Within hybrid DFT (HSE06), ordered Hf₀.₇₅Zr₀.₂₅O₂ (space group P-4m2) is found to have a calculated Eg of 6.08 eV.